Calculated properties

Q: What does r2SCAN-D4/SMD//B3LYP-D4 give for the aqueous cleavage of the Si-O bond of Si(C6H5)(OH)2-OSiH3 (a cluster model of a low-k film or a silane's monolayer) by water (helped by H3PO4) (3 further explicit waters, etchant at 1 mol/L, associative path) (remark: this method missed its lab check)?
A: The largest free energy barrier at 25 °C measured from the reactants or any preceding minimum is 74.8 kJ/mol and the log10 of the Eyring rate constant per bond (s⁻¹) at 25 °C and 1 M etchant is -0.3.

Task: estimate the HISS result for Hf on Si's site next to interstitial F in α-quartz SiO2 [P3221] (net spin 0 μB at charge +1 and 1 μB at charge 0, in a metastable form at charge 0) (remark: it has rearranged away from the named sites; the same atoms are lower as another defect; this method missed its lab check).
Answer: (+1/0) donor level above the valence band 1.47 eV and (+1/0) donor level below the conduction band 7.50 eV

Q: What does r2SCAN molecular dynamics give for the recoil ejection of H2O from the surface of restructured form of amorphous Al2O3 with OH (single trajectory, recoil energy 1.923 eV, whole H2O group kicked along the outward surface normal, 1 O–Al bond to the surface, group's O atom 1.98 Å below the topmost atom, 1.11 nm² cell, 0 K) (remark: may be off, as the trajectory didn't conserve energy well; a learned potential made the glass)?
A: The net potential-energy increase ΔE_p after 13.3 fs is 0.72 eV, the net potential-energy increase ΔE_p after 31.3 fs is 0.89 eV, the net potential-energy increase ΔE_p after 56.8 fs is 1.25 eV, the net potential-energy increase ΔE_p after 86.8 fs is 1.53 eV, the net potential-energy increase ΔE_p after 122.8 fs is 1.44 eV and the net potential-energy increase ΔE_p after 161.8 fs is 1.38 eV.

Q: What does HSE06 on r2SCAN geometries give for an O atom (bonded to 2 In and 2 Zn; 2.95 Å from the defect) at an O vacancy holding two H (charge +2; as one H on metal and a hydroxyl; the missing O was bonded to 4 In; nearest metals In at 1.9 Å, In at 2.4 Å, In at 2.5 Å, In at 2.9 Å and Zn at 3.5 Å) in amorphous In-Zn-O with In:Zn = 2:1 (remark: such values missed their lab check; a learned potential made the glass; the sign means little, as η is near 1)?
A: The ¹⁷O quadrupole coupling C_Q (eQV_zz/h) is 1.47 MHz.

Q: What does hybrid DFT (HSE06) give for the Al–Ga complex (Al_Zr–Ga_Zr) in monoclinic zirconium dioxide (charge -1, spin 1/2, about C1 symmetry, nucleus: O with 1 Ga at 1.91 Å and 2 Zr at 2.13 to 2.19 Å, 2.56 Å from the atom with the most spin) (remark: this charge is never the stable one)?
A: The smallest-magnitude principal value of the ¹⁷O hyperfine tensor is -3.68 MHz, the principal component of A(¹⁷O) with the second-largest magnitude is -4.08 MHz, the oxygen-17 hyperfine interaction tensor eigenvalue farthest from zero is -41.6 MHz and the core-polarization contribution to the ¹⁷O isotropic hyperfine coupling constant is 10.3 MHz.

Task: estimate the r2SCAN molecular dynamics result for one impact of a neutral 25 eV Ar atom on Mo(110), with half a layer of O in threefold hollows (2×1) (incident along the normal, aimed at a point 0.1 Å from the highest atom, which is O, on a line that passes 0.10 Å from O 1.1 Å above the top and 1.65 Å from Mo at the top, slab at 0 K, depths below the host's highest atom, negative above it) (remark: one trajectory, not a mean).
Answer: projectile depth at 74.2 fs -1.90 Å, projectile depth at 97.6 fs -2.52 Å, projectile depth at 121.4 fs -3.17 Å, projectile depth at 145 fs -3.82 Å and projectile depth at 169.2 fs -4.47 Å

Q: What does r2SCAN molecular dynamics give for the recoil ejection of ZnF from the surface of fluorinated wurtzite ZnO(0001), with 5.6 bridging F per nm² (Zn at z_top − 1.10 Å (z_top = highest atom), ZnF kicked as one unit along the outward normal with its shared ligands, bonded to the surface via 3 Zn-O, 1 Zn-F and 2 F-Zn, A = 1.08 nm², T = 0 K) (remark: not checked against measurements)?
A: The estimated residual outward kinetic energy of ZnF2 after escape, for a recoil energy of 7.32 eV is 1.13 eV and the estimated residual outward kinetic energy of ZnF2 after escape, for a recoil energy of 12.2 eV is 5.32 eV.

Q: What does r2SCAN+rVV10//rev-vdW-DF2 give for CH3CH* → CH3* + CH* on Rh(100) (remark: the same calculation in rev-vdW-DF2 missed its lab check)?
A: The reaction barrier measured from the adsorbed reactant is 0.98 eV.